Simulation summary

At the rev-vdW-DF2 level, the band of the antisymmetric C-H stretch of CH3 bonded to N (the 3rd highest in wavenumber of 3 such; one mode per cell) at the reacting site after the step Hf-O-H* + SiH(NMe2)3 → Hf-O-SiH(NMe2)2* + HNMe2 (earlier: HfCl4 binds at O-H and loses Cl as HCl, then H2O replaces the grafted group's Cl with OH, releasing HCl (three times)) on low-cristobalite SiO₂(101) (single-silanol coverage: 4.9 nm⁻²) (1.6 nm² cell) (remark: such values missed their lab check in r2SCAN+rVV10; the product may have lower forms) shows a harmonic frequency of 2924 cm^-1.